Relaxed structures from a DFT study of Cr on Si's site at the C core of the basal 90° Shockley partial in SiC (P63mc)

They can include metastable forms and reference structures, such as a clean host or a free molecule. Learned potentials proposed many of the starting structures, and made any amorphous part.

The defect in the dipole's cell (C448CrSi447, charge -1, net moment 3 μB), relaxed in r2SCAN:
896
Lattice="19.5304 -20.1947 -1.4829 17.7455 20.1947 1.5496 0 0 12.3107" pbc="T T T"
C 7.021 -2.961 -0.098
Si 5.324 -2.244 -0.093
C 19.103 -17.97 -0.031
Si 20.906 -17.348 -0.03
C 20.984 -15.451 -0.006
C 15.689 -15.425 -0.013
Si 17.464 -14.803 -0.006
Si 22.78 -14.828 0.001
C 17.499 -12.909 0.015
C 22.815 -12.919 0.026
Si 15.737 -12.277 0.015
Si 21.043 -12.287 0.023
Si 26.388 -12.311 0.049
C 10.428 -10.417 0.022
C 15.736 -10.398 0.033
C 21.052 -10.39 0.042
Si 13.963 -9.78 0.032
Si 19.273 -9.761 0.041
C 8.647 -7.953 0.004
C 13.941 -7.903 0.05
Si 10.419 -7.356 0.035
C 31.812 -5.315 0.028
Si 6.94 -4.838 -0.041
Si 28.179 -4.574 0.037
C 33.735 -2.811 -0.006
C 28.168 -2.6 0.002
Si 31.968 -2.149 -0.022
C 26.399 -10.391 0.054
Si 24.619 -9.746 0.051
C 19.25 -7.863 0.06
C 24.615 -7.827 0.066
C 29.973 -7.821 0.053
Si 15.695 -7.259 0.059
Si 21.022 -7.23 0.066
Si 26.399 -7.176 0.067
C 10.411 -5.51 0.056
C 15.645 -5.376 0.083
C 20.968 -5.338 0.087
C 26.383 -5.254 0.082
Si 12.134 -4.815 0.078
Si 17.391 -4.727 0.089
Si 22.737 -4.692 0.095
C 12.073 -2.929 0.122
C 17.277 -2.835 0.113
C 22.62 -2.798 0.125
Si 10.301 -2.399 0.134
Si 15.478 -2.218 0.12
Si 20.792 -2.187 0.119
Si 26.224 -2.075 0.133
C 15.252 -0.333 0.149
C 20.575 -0.303 0.138
Si 18.767 0.323 0.127
Si 13.415 0.276 0.188
Si 24.046 0.37 0.196
C 25.841 -0.219 0.302
C 9.824 -0.558 0.41
C 8.273 -0.563 1.196
C 29.621 -0.194 1.302
C 2.911 -0.318 1.434
Si 4.755 0.286 1.374
Si 31.412 0.386 1.425
C 4.939 2.187 1.442
Si 6.788 2.777 1.439
Si 18.247 -17.334 1.51
C 23.656 -15.467 1.539
C 18.329 -15.442 1.53
Si 14.834 -14.778 1.529
Si 20.113 -14.814 1.535
C 14.857 -12.895 1.55
Si 7.766 -7.346 1.535
C 7.779 -5.491 1.518
C 4.433 -2.887 1.458
C 30.998 -2.758 1.53
Si 7.878 -2.386 1.452
Si 2.714 -2.211 1.458
Si 34.671 -2.185 1.527
Si 29.209 -2.05 1.5
C 34.878 -0.291 1.491
Si 36.685 0.332 1.504
C 31.586 2.275 1.499
Si 33.362 2.881 1.513
Si 28.166 3.02 1.525
C 6.815 4.698 1.51
C 28.178 4.868 1.541
Si 29.948 5.45 1.539
Si 10.429 10.441 1.545
C 15.8 12.31 1.531
C 21.101 12.283 1.535
Si 17.585 12.932 1.528
Si 22.874 12.892 1.535
Si 12.242 12.976 1.529
C 17.644 14.824 1.507
C 22.912 14.766 1.512
Si 14.1 15.486 1.504
Si 19.437 15.453 1.503
C 19.554 17.348 1.474
Si 17.814 17.996 1.473
C 20.151 -12.913 1.558
C 25.486 -12.934 1.583
Si 13.091 -12.273 1.551
Si 18.384 -12.284 1.557
Si 23.712 -12.292 1.571
C 13.087 -10.407 1.567
C 18.388 -10.394 1.576
C 23.724 -10.385 1.586
Si 11.313 -9.806 1.564
Si 16.614 -9.765 1.576
Si 21.942 -9.754 1.585
Si 27.291 -9.744 1.596
C 11.302 -7.946 1.574
C 16.588 -7.876 1.594
C 21.927 -7.849 1.602
C 27.296 -7.815 1.603
Si 13.052 -7.297 1.589
Si 18.351 -7.243 1.601
Si 23.706 -7.208 1.608
Si 29.079 -7.168 1.591
C 13.017 -5.424 1.613
C 18.295 -5.355 1.623
C 23.665 -5.309 1.628
C 29.092 -5.233 1.578
Si 9.541 -4.912 1.595
Si 14.749 -4.751 1.624
Si 20.053 -4.713 1.63
Si 30.924 -4.658 1.564
Si 25.445 -4.644 1.632
C 10.503 2.095 1.641
C 15.936 2.202 1.646
C 21.248 2.229 1.645
C 26.43 2.389 1.639
Si 12.295 2.769 1.642
Si 17.698 2.837 1.638
Si 22.986 2.877 1.645
C 12.237 4.675 1.602
C 17.614 4.726 1.61
C 22.92 4.76 1.61
Si 8.624 5.295 1.561
Si 14.018 5.331 1.602
Si 19.377 5.365 1.607
Si 24.663 5.431 1.596
C 8.636 7.23 1.557
C 13.992 7.241 1.579
C 19.339 7.257 1.583
C 24.642 7.3 1.577
C 29.954 7.319 1.559
Si 12.204 7.868 1.57
Si 17.557 7.879 1.578
Si 22.868 7.895 1.579
Si 28.179 7.921 1.562
C 12.207 9.782 1.552
C 17.55 9.77 1.557
C 22.856 9.765 1.562
Si 15.776 10.408 1.551
Si 21.089 10.398 1.556
Si 26.397 10.381 1.565
C 9.556 -3.083 1.655
C 14.646 -2.859 1.655
C 19.934 -2.821 1.654
C 25.35 -2.744 1.669
Si 12.857 -2.258 1.67
Si 18.124 -2.201 1.653
Si 23.486 -2.156 1.669
C 12.551 -0.379 1.747
C 17.919 -0.316 1.667
C 23.218 -0.278 1.721
Si 16.102 0.309 1.676
Si 21.417 0.338 1.681
Si 10.659 0.193 1.864
Si 26.623 0.544 1.884
Si 7.469 0.222 2.741
Si 28.832 0.548 2.806
C 5.604 -0.36 2.897
C 19.102 -17.969 3.048
Si 20.904 -17.346 3.049
Si 6.933 -4.851 3.045
C 7.005 -2.985 2.999
Si 5.329 -2.251 2.98
C 32.236 -0.262 2.978
Si 2.066 0.321 2.97
Si 34.036 0.349 3.024
C 7.679 2.117 2.98
C 2.239 2.214 2.991
C 29.008 2.394 3.042
Si 4.059 2.826 2.981
Si 30.768 2.943 3.045
Si 5.929 5.342 3.04
C 14.976 14.842 3.047
C 20.288 14.804 3.047
Si 22.071 15.422 3.045
Si 16.78 15.466 3.042
C 16.894 17.363 3.018
C 20.983 -15.45 3.072
C 15.689 -15.425 3.064
Si 17.464 -14.803 3.071
Si 22.778 -14.827 3.079
C 17.499 -12.908 3.092
C 22.814 -12.919 3.104
Si 15.737 -12.277 3.092
Si 21.042 -12.287 3.101
Si 26.388 -12.31 3.127
C 10.428 -10.417 3.1
C 15.736 -10.398 3.11
C 21.052 -10.39 3.119
C 26.399 -10.391 3.132
Si 13.963 -9.779 3.109
Si 19.272 -9.76 3.119
Si 24.619 -9.746 3.129
C 8.647 -7.952 3.081
C 13.941 -7.901 3.125
C 19.25 -7.863 3.137
C 24.615 -7.828 3.144
C 29.973 -7.821 3.131
Si 10.419 -7.355 3.112
Si 15.695 -7.259 3.135
Si 21.022 -7.23 3.144
Si 26.399 -7.176 3.145
C 10.412 -5.508 3.133
C 31.812 -5.315 3.106
Si 28.179 -4.574 3.115
C 33.735 -2.811 3.072
C 28.168 -2.6 3.08
Si 31.968 -2.149 3.056
C 34.205 2.239 3.05
Si 9.536 2.694 3.136
C 9.527 4.633 3.118
C 14.935 4.71 3.147
C 25.545 4.831 3.136
C 30.812 4.816 3.073
Si 11.317 5.297 3.131
Si 16.707 5.352 3.144
Si 22.029 5.382 3.145
Si 27.3 5.466 3.091
C 11.31 7.224 3.11
C 16.671 7.252 3.12
C 21.995 7.267 3.122
C 27.294 7.325 3.099
Si 9.53 7.869 3.095
Si 14.884 7.873 3.114
Si 20.219 7.883 3.119
Si 25.519 7.913 3.112
C 9.537 9.794 3.085
C 14.882 9.773 3.094
C 20.207 9.767 3.098
C 25.511 9.772 3.105
Si 13.105 10.418 3.088
Si 18.438 10.404 3.093
Si 23.738 10.387 3.098
C 13.127 12.331 3.071
C 18.457 12.298 3.071
C 23.739 12.259 3.079
Si 14.92 12.945 3.067
Si 20.234 12.919 3.069
C 15.644 -5.376 3.158
C 20.968 -5.338 3.165
C 26.383 -5.254 3.159
Si 12.137 -4.817 3.157
Si 17.391 -4.727 3.165
Si 22.737 -4.692 3.173
C 12.082 -2.934 3.202
C 17.276 -2.835 3.189
C 22.62 -2.798 3.203
Si 10.316 -2.401 3.223
Si 15.477 -2.218 3.195
Si 20.792 -2.187 3.196
Si 26.224 -2.075 3.211
C 15.248 -0.334 3.22
C 20.576 -0.303 3.215
Si 18.768 0.323 3.203
C 13.242 2.171 3.192
C 18.604 2.215 3.18
C 23.866 2.26 3.191
Si 15.014 2.816 3.179
Si 20.355 2.851 3.179
Si 25.569 2.97 3.175
C 20.275 4.737 3.15
Si 13.412 0.277 3.26
Si 24.046 0.37 3.274
C 25.841 -0.219 3.38
C 9.892 -0.568 3.514
C 8.304 -0.548 4.171
C 29.62 -0.194 4.38
C 4.435 -2.877 4.532
Si 7.888 -2.381 4.517
Si 2.713 -2.212 4.534
C 2.924 -0.318 4.5
Si 4.755 0.293 4.455
Si 31.411 0.386 4.503
C 4.935 2.187 4.517
Si 6.776 2.774 4.52
C 17.998 19.892 4.53
Si 18.247 -17.333 4.588
C 23.657 -15.469 4.615
C 18.328 -15.441 4.608
Si 14.834 -14.778 4.607
Si 20.112 -14.813 4.614
C 14.857 -12.895 4.628
C 20.151 -12.913 4.636
Si 13.092 -12.273 4.628
Si 18.384 -12.284 4.635
Si 23.712 -12.294 4.649
C 13.088 -10.407 4.644
Si 11.313 -9.807 4.641
Si 7.767 -7.349 4.615
C 7.78 -5.496 4.598
Si 30.924 -4.658 4.642
C 30.998 -2.758 4.608
Si 34.67 -2.185 4.605
Si 29.208 -2.05 4.578
C 34.876 -0.291 4.57
Si 36.682 0.333 4.584
C 31.586 2.275 4.576
Si 33.361 2.881 4.591
Si 28.166 3.02 4.603
C 6.817 4.686 4.577
C 28.178 4.868 4.618
Si 8.625 5.289 4.639
Si 29.948 5.45 4.617
C 8.635 7.225 4.634
C 29.954 7.319 4.636
Si 12.203 7.865 4.647
Si 28.179 7.921 4.639
C 12.206 9.78 4.629
C 17.55 9.77 4.635
C 22.856 9.765 4.64
Si 10.429 10.441 4.623
Si 15.776 10.408 4.629
Si 21.088 10.397 4.634
Si 26.397 10.381 4.642
C 15.8 12.31 4.609
C 21.099 12.281 4.613
Si 17.585 12.932 4.606
Si 22.872 12.887 4.614
Si 12.242 12.976 4.607
C 17.644 14.824 4.585
C 22.908 14.759 4.592
Si 14.1 15.486 4.582
Si 19.436 15.453 4.581
C 19.551 17.347 4.553
Si 17.811 17.996 4.552
C 25.487 -12.939 4.658
C 18.388 -10.394 4.653
C 23.725 -10.386 4.664
Si 16.614 -9.766 4.653
Si 21.942 -9.754 4.662
Si 27.291 -9.744 4.674
C 11.302 -7.946 4.65
C 16.588 -7.876 4.671
C 21.927 -7.849 4.68
C 27.296 -7.815 4.681
Si 13.053 -7.298 4.666
Si 18.351 -7.243 4.679
Si 23.706 -7.208 4.686
Si 29.08 -7.168 4.668
C 13.02 -5.427 4.69
C 18.295 -5.355 4.7
C 23.665 -5.309 4.706
C 29.092 -5.233 4.655
Si 9.541 -4.914 4.673
Si 14.752 -4.753 4.702
Si 20.053 -4.714 4.708
Si 25.445 -4.644 4.709
C 9.557 -3.085 4.733
C 14.653 -2.861 4.732
C 19.934 -2.821 4.731
C 25.35 -2.744 4.747
Si 12.867 -2.261 4.749
Si 18.125 -2.201 4.729
Si 23.486 -2.156 4.747
C 17.919 -0.316 4.742
C 10.509 2.087 4.72
C 15.937 2.201 4.722
C 21.248 2.229 4.723
C 26.43 2.389 4.716
Si 12.299 2.768 4.719
Si 17.698 2.836 4.715
Si 22.986 2.876 4.723
C 12.237 4.674 4.68
C 17.614 4.726 4.688
C 22.92 4.76 4.688
Si 14.018 5.331 4.679
Si 19.378 5.365 4.684
Si 24.663 5.431 4.674
C 13.991 7.24 4.656
C 19.339 7.257 4.661
C 24.642 7.3 4.655
Si 17.558 7.879 4.656
Si 22.868 7.895 4.657
C 12.579 -0.379 4.829
C 23.218 -0.278 4.798
Si 16.103 0.308 4.75
Si 21.417 0.338 4.758
Si 10.703 0.185 4.952
Si 26.623 0.544 4.962
Si 7.493 0.214 5.808
Si 28.832 0.548 5.883
C 5.619 -0.357 5.965
Si 2.076 0.321 6.047
C 7.683 2.113 6.046
C 19.103 -17.969 6.125
Si 20.905 -17.347 6.128
C 20.984 -15.451 6.15
C 15.689 -15.425 6.142
Si 17.464 -14.803 6.149
Si 6.936 -4.847 6.122
C 7.015 -2.977 6.071
C 33.734 -2.811 6.15
Si 5.336 -2.251 6.057
Si 31.967 -2.149 6.134
C 32.235 -0.262 6.056
Si 34.035 0.349 6.103
C 2.24 2.214 6.067
C 34.205 2.239 6.128
C 29.008 2.394 6.12
Si 4.058 2.825 6.064
Si 30.768 2.943 6.123
Si 5.93 5.336 6.117
C 13.126 12.33 6.148
C 18.457 12.299 6.149
Si 14.92 12.945 6.144
Si 20.235 12.919 6.147
C 14.975 14.841 6.124
C 20.289 14.806 6.125
Si 22.071 15.424 6.121
Si 16.779 15.466 6.12
C 16.893 17.363 6.096
Si 22.779 -14.829 6.159
C 17.499 -12.908 6.17
C 22.815 -12.92 6.182
Si 15.737 -12.277 6.17
Si 21.043 -12.287 6.179
Si 26.388 -12.313 6.204
C 10.429 -10.418 6.177
C 15.736 -10.398 6.188
C 21.052 -10.39 6.197
C 26.399 -10.392 6.209
Si 13.963 -9.781 6.186
Si 19.272 -9.761 6.197
Si 24.619 -9.746 6.207
C 8.649 -7.954 6.159
C 13.942 -7.904 6.202
C 19.25 -7.863 6.215
C 24.615 -7.828 6.221
C 29.973 -7.822 6.208
Si 10.42 -7.357 6.189
Si 15.696 -7.26 6.213
Si 21.022 -7.23 6.222
Si 26.399 -7.176 6.223
C 10.414 -5.51 6.209
C 15.646 -5.377 6.235
C 20.968 -5.338 6.242
C 26.383 -5.254 6.237
C 31.812 -5.315 6.184
Si 12.14 -4.821 6.233
Si 17.392 -4.728 6.243
Si 28.179 -4.574 6.192
C 28.168 -2.6 6.157
Si 9.544 2.689 6.215
C 9.528 4.629 6.196
C 14.935 4.71 6.224
C 20.275 4.737 6.228
C 25.545 4.831 6.214
C 30.812 4.816 6.15
Si 11.318 5.296 6.21
Si 16.708 5.353 6.221
Si 22.029 5.381 6.223
Si 27.3 5.466 6.168
C 11.31 7.222 6.188
C 16.671 7.252 6.198
C 21.995 7.266 6.199
C 27.294 7.325 6.177
Si 9.529 7.867 6.173
Si 14.883 7.872 6.192
Si 20.219 7.883 6.196
Si 25.519 7.912 6.189
C 9.537 9.792 6.162
C 14.882 9.773 6.171
C 20.207 9.766 6.176
C 25.511 9.772 6.182
Si 13.104 10.417 6.165
Si 18.438 10.404 6.17
Si 23.738 10.386 6.176
C 23.74 12.257 6.158
Si 22.736 -4.692 6.251
C 12.09 -2.939 6.278
C 17.281 -2.836 6.266
C 22.62 -2.798 6.281
Si 10.325 -2.406 6.296
Si 15.485 -2.22 6.272
Si 20.791 -2.187 6.273
Si 26.224 -2.074 6.289
C 15.261 -0.335 6.298
C 20.575 -0.304 6.292
Si 13.434 0.276 6.339
Si 18.767 0.322 6.281
C 13.246 2.17 6.27
C 18.604 2.215 6.258
C 23.866 2.26 6.268
Si 15.017 2.817 6.257
Si 20.355 2.851 6.256
Si 25.569 2.97 6.253
Si 24.046 0.37 6.351
C 25.841 -0.219 6.457
C 9.915 -0.573 6.573
C 8.333 -0.551 7.211
C 29.62 -0.194 7.458
Si 4.772 0.291 7.54
C 4.438 -2.876 7.608
Si 7.899 -2.375 7.596
Si 2.717 -2.212 7.612
C 2.936 -0.318 7.577
C 34.878 -0.291 7.646
Si 31.411 0.386 7.581
C 4.941 2.184 7.595
Si 6.781 2.771 7.6
C 19.553 17.349 7.63
Si 17.812 17.996 7.63
C 18.005 19.892 7.605
Si 18.247 -17.334 7.666
C 23.659 -15.472 7.693
C 18.329 -15.441 7.685
Si 14.834 -14.778 7.684
Si 20.113 -14.814 7.692
C 14.857 -12.895 7.705
C 20.151 -12.913 7.713
C 25.488 -12.94 7.734
Si 13.092 -12.273 7.706
Si 18.384 -12.284 7.713
Si 23.713 -12.295 7.726
C 13.088 -10.408 7.722
C 18.388 -10.394 7.731
C 23.725 -10.387 7.741
Si 11.313 -9.808 7.719
Si 16.614 -9.766 7.731
Si 21.942 -9.754 7.74
C 11.303 -7.948 7.728
C 16.588 -7.876 7.75
Si 7.767 -7.35 7.691
Si 13.055 -7.301 7.743
Si 29.079 -7.169 7.746
C 7.781 -5.498 7.673
C 29.092 -5.233 7.733
Si 9.543 -4.917 7.749
Si 30.924 -4.658 7.719
C 30.998 -2.758 7.686
Si 34.67 -2.185 7.682
Si 29.208 -2.05 7.656
Si 36.684 0.333 7.66
C 31.586 2.275 7.654
Si 33.361 2.881 7.669
Si 28.166 3.02 7.681
C 6.819 4.683 7.652
C 28.178 4.868 7.696
Si 8.626 5.287 7.718
Si 29.948 5.45 7.694
C 8.636 7.224 7.711
C 13.991 7.24 7.733
C 19.339 7.257 7.738
C 24.642 7.3 7.732
C 29.954 7.319 7.714
Si 12.203 7.865 7.725
Si 17.558 7.879 7.734
Si 22.868 7.894 7.734
Si 28.18 7.921 7.717
C 12.207 9.78 7.706
C 17.55 9.77 7.713
C 22.856 9.765 7.718
Si 10.429 10.44 7.7
Si 15.776 10.408 7.707
Si 21.089 10.397 7.712
Si 26.397 10.38 7.72
C 15.8 12.31 7.686
C 21.1 12.282 7.69
Si 17.585 12.932 7.684
Si 22.873 12.889 7.691
Si 12.242 12.976 7.684
C 17.644 14.824 7.663
C 22.91 14.763 7.668
Si 14.099 15.486 7.66
Si 19.436 15.453 7.659
Si 27.291 -9.745 7.751
C 21.927 -7.849 7.758
C 27.296 -7.815 7.758
Si 18.351 -7.243 7.757
Si 23.706 -7.209 7.763
C 13.024 -5.432 7.766
C 18.295 -5.356 7.779
C 23.664 -5.309 7.783
Si 14.755 -4.755 7.779
Si 20.053 -4.714 7.786
Si 25.444 -4.644 7.787
C 9.564 -3.089 7.807
C 14.662 -2.863 7.808
C 19.934 -2.821 7.81
C 25.35 -2.745 7.825
Si 12.879 -2.266 7.824
Si 18.125 -2.202 7.808
Si 23.485 -2.156 7.824
C 17.92 -0.317 7.822
Si 16.105 0.307 7.832
Si 21.416 0.338 7.836
C 10.514 2.077 7.797
C 15.937 2.201 7.801
C 21.248 2.229 7.801
C 26.43 2.389 7.794
Si 12.3 2.766 7.797
Si 17.698 2.836 7.793
Si 22.985 2.876 7.801
C 12.237 4.672 7.757
C 17.614 4.725 7.765
C 22.92 4.76 7.766
Si 14.018 5.33 7.757
Si 19.378 5.364 7.762
Si 24.663 5.431 7.751
C 12.599 -0.384 7.9
C 23.218 -0.278 7.876
Si 10.735 0.165 8.014
Si 26.623 0.544 8.04
Si 7.518 0.211 8.884
Si 28.832 0.548 8.961
C 7.009 -2.989 9.138
Si 5.339 -2.254 9.138
C 5.639 -0.363 9.05
C 32.236 -0.262 9.133
Si 2.078 0.32 9.124
C 7.688 2.113 9.121
C 2.244 2.213 9.144
Si 4.066 2.82 9.148
C 19.104 -17.97 9.202
Si 20.907 -17.349 9.205
C 20.985 -15.452 9.227
C 15.689 -15.425 9.22
Si 17.464 -14.803 9.227
Si 22.781 -14.83 9.236
C 17.499 -12.909 9.248
Si 15.737 -12.277 9.248
C 8.648 -7.954 9.236
Si 6.934 -4.852 9.196
C 33.735 -2.811 9.227
C 28.168 -2.6 9.235
Si 31.968 -2.149 9.211
Si 34.036 0.349 9.18
C 34.205 2.239 9.205
C 29.008 2.394 9.198
Si 30.767 2.943 9.201
C 30.812 4.816 9.228
Si 5.933 5.333 9.197
Si 27.3 5.466 9.246
C 9.537 9.793 9.239
C 14.882 9.773 9.249
Si 13.105 10.418 9.242
Si 18.438 10.404 9.248
C 13.127 12.331 9.226
C 18.458 12.299 9.226
C 23.74 12.257 9.234
Si 14.92 12.945 9.222
Si 20.235 12.919 9.225
C 14.975 14.841 9.202
C 20.29 14.806 9.202
Si 22.073 15.424 9.199
Si 16.779 15.466 9.198
C 16.894 17.363 9.173
C 22.815 -12.92 9.259
Si 21.043 -12.288 9.256
Si 26.389 -12.313 9.281
C 10.429 -10.418 9.255
C 15.736 -10.398 9.266
C 21.052 -10.39 9.275
C 26.399 -10.392 9.287
Si 13.963 -9.78 9.265
Si 19.273 -9.761 9.274
Si 24.619 -9.746 9.284
C 13.941 -7.903 9.282
C 19.25 -7.864 9.293
C 24.615 -7.828 9.299
C 29.973 -7.821 9.286
Si 10.421 -7.358 9.266
Si 15.696 -7.26 9.292
Si 21.022 -7.231 9.3
Si 26.399 -7.176 9.3
C 10.417 -5.512 9.286
C 15.645 -5.377 9.315
C 20.968 -5.338 9.32
C 26.383 -5.254 9.315
C 31.812 -5.315 9.261
Si 12.148 -4.828 9.31
Si 17.391 -4.728 9.322
Si 22.736 -4.692 9.329
Si 28.179 -4.574 9.27
C 17.279 -2.836 9.346
C 13.244 2.169 9.349
C 18.604 2.215 9.337
C 23.866 2.26 9.346
Si 9.54 2.69 9.289
Si 15.015 2.816 9.335
Si 20.355 2.851 9.334
Si 25.569 2.97 9.331
C 9.528 4.63 9.272
C 14.935 4.709 9.302
C 20.275 4.737 9.306
C 25.545 4.831 9.291
Si 11.318 5.296 9.287
Si 16.707 5.352 9.299
Si 22.029 5.381 9.301
C 11.311 7.223 9.266
C 16.671 7.251 9.276
C 21.995 7.266 9.277
C 27.295 7.325 9.254
Si 9.53 7.867 9.251
Si 14.883 7.872 9.269
Si 20.219 7.883 9.274
Si 25.519 7.912 9.267
C 20.207 9.766 9.254
C 25.511 9.771 9.26
Si 23.738 10.386 9.254
C 12.112 -2.955 9.351
C 22.62 -2.798 9.358
Si 10.357 -2.428 9.361
Si 15.481 -2.22 9.353
Si 20.791 -2.187 9.352
Si 26.224 -2.075 9.366
C 15.257 -0.335 9.38
C 20.575 -0.304 9.371
Si 13.425 0.275 9.424
Si 18.767 0.322 9.36
Si 24.046 0.37 9.429
C 25.84 -0.219 9.535
C 9.981 -0.612 9.606
C 8.471 -0.616 10.146
C 29.62 -0.194 10.535
Si 7.918 -2.372 10.638
C 2.928 -0.319 10.648
Si 4.787 0.283 10.638
Si 18.248 -17.334 10.743
C 7.782 -5.496 10.749
C 4.436 -2.884 10.683
Si 2.718 -2.211 10.688
Si 29.209 -2.05 10.734
C 34.879 -0.291 10.723
Si 36.686 0.332 10.737
Si 31.411 0.386 10.658
C 4.947 2.181 10.678
C 31.586 2.275 10.732
Si 6.799 2.752 10.703
Si 33.361 2.881 10.746
C 6.821 4.684 10.729
C 17.644 14.824 10.74
C 22.908 14.758 10.744
Si 14.1 15.486 10.737
Si 19.437 15.453 10.736
C 19.554 17.348 10.706
Si 17.813 17.996 10.706
C 18.005 19.892 10.679
C 23.659 -15.47 10.77
C 18.329 -15.442 10.763
Si 14.834 -14.778 10.762
Si 20.113 -14.814 10.769
C 14.857 -12.895 10.783
C 20.151 -12.913 10.791
C 25.488 -12.939 10.812
Si 13.092 -12.273 10.784
Si 18.384 -12.284 10.79
Si 23.714 -12.295 10.803
C 13.088 -10.407 10.8
C 18.388 -10.394 10.809
C 23.725 -10.386 10.819
Si 11.313 -9.807 10.797
Si 16.614 -9.766 10.809
Si 21.942 -9.754 10.818
Si 27.291 -9.744 10.829
C 11.302 -7.947 10.807
C 16.588 -7.876 10.828
C 21.927 -7.849 10.835
C 27.296 -7.815 10.836
Si 7.767 -7.348 10.769
Si 13.054 -7.3 10.824
Si 18.351 -7.243 10.835
Si 23.706 -7.208 10.841
Si 29.079 -7.168 10.824
C 29.092 -5.233 10.811
Si 9.545 -4.919 10.825
Si 30.924 -4.658 10.797
C 30.998 -2.758 10.763
Si 34.671 -2.185 10.76
Si 28.166 3.02 10.758
C 12.236 4.673 10.835
C 17.614 4.725 10.843
C 22.92 4.76 10.844
C 28.178 4.868 10.774
Si 8.626 5.289 10.796
Si 14.017 5.33 10.834
Si 19.377 5.364 10.84
Si 24.663 5.431 10.829
Si 29.948 5.45 10.772
C 8.637 7.226 10.788
C 13.992 7.24 10.811
C 19.339 7.257 10.816
C 24.642 7.3 10.81
C 29.954 7.319 10.792
Si 12.204 7.867 10.802
Si 17.557 7.879 10.811
Si 22.868 7.894 10.812
Si 28.18 7.921 10.795
C 12.207 9.782 10.783
C 17.55 9.77 10.79
C 22.856 9.765 10.796
Si 10.429 10.441 10.777
Si 15.776 10.408 10.784
Si 21.088 10.397 10.789
Si 26.397 10.38 10.798
C 15.8 12.31 10.764
C 21.099 12.281 10.768
Si 17.585 12.932 10.762
Si 22.872 12.887 10.768
Si 12.242 12.976 10.762
C 13.021 -5.429 10.85
C 18.295 -5.355 10.857
C 23.664 -5.309 10.861
Si 14.751 -4.753 10.859
Si 20.053 -4.714 10.864
Si 25.445 -4.644 10.865
C 9.575 -3.096 10.874
C 14.653 -2.861 10.891
C 19.934 -2.821 10.888
C 25.35 -2.744 10.902
Si 12.867 -2.259 10.906
Si 18.124 -2.202 10.887
Si 23.486 -2.156 10.902
C 17.919 -0.317 10.9
Si 16.102 0.308 10.912
Si 21.417 0.338 10.914
C 10.5 2.088 10.874
C 15.936 2.201 10.88
C 21.248 2.229 10.878
C 26.43 2.389 10.872
Si 12.294 2.764 10.874
Si 17.697 2.836 10.871
Si 22.986 2.876 10.878
C 12.576 -0.379 10.988
C 23.218 -0.278 10.954
Si 10.672 0.188 11.082
Si 26.623 0.544 11.117
Cr 7.588 0.167 11.882
Si 28.832 0.548 12.039
C 5.542 -0.392 12.16
C 32.236 -0.262 12.211
Si 2.079 0.317 12.201
C 2.243 2.211 12.222
C 7.711 2.198 12.241
Si 4.065 2.82 12.221
Si 34.037 0.349 12.257
C 34.205 2.239 12.283
C 29.008 2.394 12.275
Si 30.768 2.943 12.278
C 30.812 4.816 12.306
Si 5.935 5.333 12.273
Si 27.3 5.466 12.324
C 11.315 7.23 12.343
C 27.294 7.325 12.332
Si 9.531 7.869 12.328
Si 14.883 7.872 12.347
Si 25.519 7.913 12.345
C 9.537 9.794 12.317
C 14.882 9.773 12.327
C 20.207 9.766 12.332
C 25.511 9.772 12.338
Si 13.105 10.418 12.32
Si 18.438 10.404 12.326
Si 23.738 10.387 12.332
C 13.127 12.331 12.304
C 18.457 12.298 12.304
C 23.74 12.258 12.312
Si 14.92 12.945 12.3
Si 20.235 12.919 12.302
C 14.976 14.842 12.28
C 20.289 14.805 12.279
Si 22.072 15.424 12.274
Si 16.78 15.466 12.275
C 16.895 17.363 12.25
C 13.241 2.171 12.427
C 18.604 2.215 12.414
C 23.866 2.26 12.424
Si 9.529 2.717 12.37
Si 15.013 2.816 12.413
Si 20.355 2.851 12.412
Si 25.569 2.97 12.408
C 9.54 4.653 12.352
C 14.934 4.71 12.38
C 20.275 4.737 12.384
C 25.545 4.831 12.369
Si 11.321 5.306 12.365
Si 16.707 5.352 12.377
Si 22.029 5.381 12.378
C 16.671 7.251 12.353
C 21.995 7.267 12.355
Si 20.219 7.883 12.352
C 18.005 19.891 13.758
